Calculated properties

compound; symmetry; system; theory; remark; Cr self-force constant along the softest principal axis [eV/Å²]; on-site force constant of Cr along the intermediate principal axis [eV/Å²]; largest eigenvalue of the on-site force-constant matrix of Cr [eV/Å²]
wurtzite AlN; P63mc; Cr on Al's site, neutral, 3 unpaired electrons; DFT (PBEsol); "from a small supercell, whose images affect the defect strongly; the force constants are rough; sensitive to a small gap between the defect's levels"; 15.0; 15.9; 19.9
4H-silicon carbide; -; Cr interstitial (Cr_i), 4H, charge state +1, 1 unpaired electron(s); DFT (PBEsol); -; 20.1; 30.6; 30.6